DFT results

* amorphous Al0.81Hf0.19Ox: r²SCAN+rVV10 (remark: a learned potential made the glass) density 4.721 g cm⁻³, Young's modulus (Y) 161.854 GPa, mean coordination of the cations 4.987, mean bond distance 1.885 Å, formation energy -3.336 eV/atom
* amorphous Ta0.71Ti0.17Ge0.12Ox: r²SCAN+rVV10 (remark: a learned potential made the glass) specific heat capacity in the harmonic approximation at 500 K 0.400 J/(g K), specific heat capacity in the harmonic approximation at 600 K 0.415 J/(g K)
* amorphous Sb0.43Te0.35Ge0.22: r²SCAN+rVV10 (remark: a learned potential made the glass; this method failed its lab check; its conductivities tend to be low) Allen-Feldman thermal conductivity at 600 K 0.162 W m⁻¹ K⁻¹
* amorphous Y0.35Si0.3B0.2Al0.15Ox: r²SCAN+rVV10 (remark: a learned potential made the glass) Cahill-Pohl minimum thermal conductivity at room temperature 1.1 W m⁻¹ K⁻¹, Cahill–Pohl κ_min in the high-temperature limit 1.2 W m⁻¹ K⁻¹, longitudinal sound velocity 5.66 km/s, shear wave velocity 3.16 km/s